{"formula": "β-ZrF4(100) plus one ZrF4 formula unit", "case": "reaction Zr* + 4 F* + SiCl4(g) → ZrF3Cl(g) + SiFCl3(g) at the added Zr atom (originally bonded to 6 F), surface unit cell of 1.54 nm²", "xc": "rev-vdW-DF2//r²SCAN+rVV10", "remark": "r2SCAN+rVV10 missed its lab check on which materials etch", "net reaction energy per atom removed [eV]": 1.09}
{"formula": "bulk ZnF2", "sg": "P42/mnm", "case": "etch reaction ZnF2(s) + 2 HCOOH(g) → Zn(HCOO)2(g) + 2 HF(g)", "xc": "RPBE//r²SCAN+rVV10", "remark": "only r2SCAN+rVV10 has a lab check's verdict", "net reaction energy per atom removed [eV]": 1.10}
{"formula": "fluorinated β-Ga2O3(010), with 11.6 F per nm²", "case": "reaction Ga* + 3 F* + 2 Al(CH3)3(g) → Ga vacancy + GaF(CH3)2(g) + 2 AlF(CH3)2(g) at a top Ga atom (originally bonded to 3 F and 2 O), 1.37 nm² cell", "xc": "HSE06-D3(BJ)//r²SCAN+rVV10", "remark": "r2SCAN+rVV10 missed its lab check on which materials etch; the surface is metastable, as it has a lower form", "net reaction energy per atom removed [eV]": 1.69}
{"formula": "bulk crystalline ZnCl2", "sg": "Pna21", "case": "etch reaction ZnCl2(s) + pyridine(g) → ZnCl2(py)(g) (py = pyridine)", "xc": "HSE06-D3(BJ)//r²SCAN+rVV10", "remark": "only r2SCAN+rVV10 has a lab check's verdict", "net reaction energy per atom removed [eV]": 0.47}
{"formula": "SnF4(001) facet", "case": "reaction Sn* + 4 F* + Sn(acac)2(g) → Sn vacancy + SnF3(acac)(g) + SnF(acac)(g) at a top Sn atom (originally bonded to 6 F), surface unit cell of 1.65 nm²", "xc": "RPBE//r²SCAN+rVV10", "remark": "r2SCAN+rVV10 missed its lab check on which materials etch", "net reaction energy per atom removed [eV]": 0.76}
{"formula": "F-terminated m-HfO2(-111) (18.3 F nm⁻²)", "case": "reaction Hf* + 4 F* + SiH4(g) → Hf vacancy + HfHF3(g) + SiH3F(g) at a top Hf atom (originally bonded to already come out onto the surface, 6.3 Å from its site, and has 6 F), after surface restructuring, in a cell of 1.31 nm²", "xc": "HSE06-D3(BJ)//r²SCAN+rVV10", "remark": "r2SCAN+rVV10 missed its lab check on which materials etch; the surface has many rebuilt forms, and lower ones may exist; the surface is metastable, as it has a lower form", "net reaction energy per atom removed [eV]": 3.60}
{"formula": "bulk crystalline HfF4", "sg": "C2/c", "case": "etch reaction HfF4(s) + 3 CH4(g) → HfF(CH3)3(g) + 3 HF(g)", "xc": "r²SCAN+rVV10", "net reaction energy per atom removed [eV]": 9.96}
{"formula": "surface site with coordination number 5 on α-AlF3(01-12)", "case": "reaction Al* + 3 F* + 2 H(Me2amd)(g) → Al vacancy + AlF(Me2amd)2(g) + 2 HF(g) (Me2amd = N,N'-dimethylacetamidinate) at a top Al atom (originally bonded to 5 F), surface unit cell of 1.92 nm²", "xc": "ωB97M-V//r²SCAN+rVV10", "remark": "r2SCAN+rVV10 missed its lab check on which materials etch", "net reaction energy per atom removed [eV]": 5.68}